Calculated properties

* iron silver oxide (FeAgO<sub>4</sub>) (I-4), (100) in-plane biaxial strain of +1.6%: DFT (r2SCAN) (remark: doubtful) minimum distance from Fe to its nearest neighbors 1.640 Å, maximum distance from Fe to its first-shell neighbors 1.641 Å
* Fe<sub>2</sub>Pd<sub>2</sub>Ni<sub>5</sub> intermetallic (C2/m): DFT (PBEsol) minimum distance from Fe to its nearest neighbors 2.425 Å, maximum distance from Fe to its first-shell neighbors 2.692 Å
* ferrocene (C<sub>10</sub>H<sub>10</sub>Fe) (P2<sub>1</sub>/c): HSE06+D3 minimum distance from Fe to its nearest neighbors 2.042 Å, maximum distance from Fe to its first-shell neighbors 2.048 Å
* V<sub>2</sub>FeBaAgNaO<sub>8</sub> (P3m1), (0001) in-plane biaxial strain of +2%: hybrid DFT (HSE06) (remark: doubtful: a missing or small moment may come from starting with too little spin, or none) minimum distance from Fe to its nearest neighbors 2.015 Å, maximum distance from Fe to its first-shell neighbors 2.020 Å